{"formula": "Cl2 Ir1 P1", "sg": "P3m1, no. 156", "case": "Mössbauer hyperfine parameters of 193Ir", "xc": "r2SCAN+rVV10", "quadrupole splitting (Ir) [mm/s]": -0.86, "field gradient Vzz (Ir) [×10²¹ V/m²]": -5.57, "field gradient's asymmetry (Ir)": 0.00}
{"formula": "Ir2 Si2 Zr1", "sg": "I4/mmm, no. 139", "xc": "r2SCAN", "quadrupole coupling size (Ir) [MHz]": 115, "highest NQR line (Ir) [MHz]": 57.3, "field gradient Vzz (Si) [×10²¹ V/m²]": -0.34}
{"formula": "Mn4 Nb1 Ti3", "sg": "Pmmm, no. 47", "xc": "r2SCAN", "energy above hull [meV/atom]": 26}
{"formula": "In2 Ir1 La3 Mg3", "sg": "P-62m, no. 189", "xc": "r2SCAN", "field gradient Vzz (Ir) [×10²¹ V/m²]": -52.2, "field gradient's asymmetry (Ir)": 0.00, "quadrupole coupling size (Ir) [MHz]": 1029, "highest NQR line (Ir) [MHz]": 515}
{"formula": "molybdenum mononitride/AlGaAs2 (110) stack", "xc": "r2SCAN", "interface energy [J/m²]": 0.20}
{"formula": "Ge3 Ir1 Ni12", "sg": "P4/mmm, no. 123", "xc": "r2SCAN", "field gradient Vzz (Ir) [×10²¹ V/m²]": -5.22, "field gradient's asymmetry (Ir)": 0.00, "quadrupole coupling size (Ir) [MHz]": 103, "highest NQR line (Ir) [MHz]": 51.5}
{"formula": "CaSe2O5", "sg": "Pbca", "case": "C on O's site, site 8c at 0.21 0.21 0.01, in the growth that favours it most", "xc": "r2SCAN with HSE06 band edges", "remark": "further charges may be stable", "formation energy with Fermi level at valence band top (charge +3) [eV]": 1.52}
{"formula": "barium zinc niobate (Ba3ZnNb2O9)", "sg": "P-3m1, no. 164", "case": "vacancy on the Nb sublattice, growth conditions giving the lowest defect formation energy", "xc": "r2SCAN with HSE06 band edges", "formation energy with Fermi level at valence band top (charge -5) [eV]": 14.67}
{"formula": "Cs3CaHg2Br9", "sg": "P-3m1", "xc": "r2SCAN+rVV10", "field gradient Vzz (Hg) [×10²¹ V/m²]": -0.156, "field gradient's asymmetry (Hg)": 0.00}
{"formula": "Al3 Au1 Hf3 Ir2", "sg": "P-62m, no. 189", "xc": "r2SCAN", "quadrupole coupling size (Ir) [MHz]": 874, "highest NQR line (Ir) [MHz]": 437, "field gradient Vzz (Au) [×10²¹ V/m²]": 28.6, "field gradient's asymmetry (Au)": 0.00, "quadrupole coupling size (Au) [MHz]": 378, "highest NQR line (Au) [MHz]": 189}
{"formula": "Be1 Ca2 Ge2 O7", "sg": "P-42_1m, no. 113", "xc": "r2SCAN", "rms displacement at 298 K (O, perpendicular to c) [Å]": 0.124}
{"formula": "O2 Rb1 Tm1", "sg": "R-3m, no. 166", "case": "Rb self-interstitial, growth conditions giving the lowest defect formation energy", "xc": "r2SCAN with HSE06 band edges", "formation energy with Fermi level in mid gap [eV]": 4.14}
{"formula": "t-tellurium", "case": "substitutional Sb dopant", "xc": "HSE06", "transition level below conduction band (0/-1) [eV]": 0.60}
{"formula": "Nb1 Pd1 Rb2 S4", "sg": "Fddd, no. 70", "xc": "r2SCAN+rVV10 shifted to the HSE06 gap", "direct absorption at 589 nm [per μm]": 5.8}
{"formula": "YMgCo2Ge2", "sg": "P-3m1", "xc": "r2SCAN+SOC", "magnetic anisotropy constant [MJ/m³]": -0.34, "magnetic anisotropy energy [meV per magnetic atom]": -0.10}
{"formula": "SrBiTeO6", "sg": "P-31c", "xc": "r2SCAN", "formation energy [eV per atom]": -1.6}